Q: What does PBEsol on HSE06 geometries give for Hf on Zn's site with added H (charge +3; 3.5 Å into the amorphous InGaZn4O7 from the interface; nearest its centre are H at 1.5 Å, Hf at 1.5 Å and O at 1.9 Å) in a stack of amorphous InGaZn4O7 with an amorphous HfO2 overlayer (remark: atoms' shifts narrowly missed their lab check; one small model of the interface; includes a wider rearrangement of the stack)?
A: The initial-state Zn 2p binding energy shift due to the defect, for a single atom 2.6 Å from the defect centre is -0.36 eV, the initial-state In 3d binding energy shift due to the defect, for a single atom 2.7 Å from the defect centre is 0.29 eV, the initial-state In 3d binding energy shift due to the defect, for a single atom 2.8 Å from the defect centre is 0.21 eV, the initial-state O 1s binding energy shift due to the defect, for a single atom 3.3 Å from the defect centre is 0.21 eV, the initial-state Ga 2p binding energy shift due to the defect, for a single atom 3.4 Å from the defect centre is 0.29 eV and the initial-state O 1s binding energy shift due to the defect, for a single atom 3.4 Å from the defect centre is -0.19 eV.

Task: estimate the r2SCAN+rVV10 result for the reaction Si-O + CH3OH → Si-OCH3 + H-O of one molecule with one Si-O bond in BPSG with an atomic ratio B:P:Si = 3:2:14 (modeled as Si28B6P4O75) (at one 1.64 Å bond picked for a low product, with the attacked Si bonded to 4 O, and the leaving O to 1 P and 1 Si at an angle of 137° to the bond, before the molecule comes) (remark: the glass is a bond-switching model).
Answer: partial charge of the attacked silicon from Bader analysis 3.26 e and QTAIM charge of the leaving O atom -1.60 e

Task: estimate the r2SCAN ΔSCF on r2SCAN+rVV10 geometries result for a surface Ge atom (bonded to 3 Ge, and to O of the adsorbate; 0.7 Å below the adsorbate-free surface's top heavy atom) beside intact adsorbed AlMe2(OiPr) on clean (100) surface of germanium with p(2×2) ordering of buckled dimers (coverage = 0.78/nm2) (remark: its lab check passed, but had no case like this; a 3p hole stands in for the 3d one).
Answer: Ge 3d5/2 BE (vs. E_vac of the adsorbate-free surface, one-point calibration to experiment) 34.17 eV, ΔBE(Ge 3d5/2) vs. the substrate peak 0.37 eV, initial-state contribution to the Ge 3d5/2 core-level shift relative to the substrate peak 0.19 eV and Ge 3d5/2 core-level shift from the substrate line (final-state part only) 0.18 eV

Task: estimate the DD-r2SCAN result for a Se substitutional on O (Se_{O}) in monoclinic zirconia in P21/c, monoclinic (O site type: 3 × Zr at mean 2.09 Å, spin polarization 0 μB at q = +8 and 1 μB at q = +7) (remark: it has rearranged away from the named sites; one charge is never the lowest (negative U); an unsure charge correction; the host also self-traps holes; such values missed their lab check).
Answer: vertical valence-band-to-defect transition energy, initial charge +8 3.67 eV